Simulation summary

RbCuGe2 (P42/mmc)
functional: MACE-MPA-0 (machine-learned potential)
remark: without LO-TO splitting
maximum zone-center phonon frequency (no LO-TO splitting): 358 cm-1

Lu3O (P6_322, No. 182)
functional: r²SCAN
remark: without LO-TO splitting
maximum zone-center phonon frequency (no LO-TO splitting): 316 cm-1